A neutral vacancy on the gallium sublattice (site 1 of 2) in triclinic InGa2Al3N6 (indium gallium aluminum nitride) (P1) (24-atom supercell) was studied in LAK, where its theoretical widest gap near the Fermi level equals 1.133 eV and its theoretical gap between filled and empty levels equals 0.338 eV. Within PBE, antimony on a lattice site (site 2 of 2) in monoclinic Se (C2) (biaxial ε∥ = +2% on (11-20), doping level 1/24) is found to have a theoretical widest gap near the Fermi level of 0.229 eV and a theoretical gap between filled and empty levels of 0.000 eV. Experimentally, undoped Se (gray, helical chains, P3121) has a band gap of 1.84 eV. Within HSE06@PBE, a molybdenum-on-niobium substitution in rhombohedral LiNbF6 (lithium niobium fluoride) (R-3) (on 1 of 4 sublattice sites) is found to have a theoretical widest gap near the Fermi level of 4.446 eV, a theoretical gap between filled and empty levels of 2.150 eV, a net spin moment of the cell of 1 μB and a largest spin moment on one atom of 0.812 μB. Within HSE06, a neutral vacancy on the aluminum sublattice (site 3 of 3) in rhombohedral Al2O3 (aluminum oxide) (R-3) (40-atom supercell) is found to have a theoretical widest gap near the Fermi level of 5.601 eV, a theoretical gap between filled and empty levels of 1.302 eV, a net spin moment of the cell of 3 μB and a largest spin moment on one atom of 0.649 μB. Experiment gives undoped Al2O3 (phase not stated) a band gap of 9.0 eV.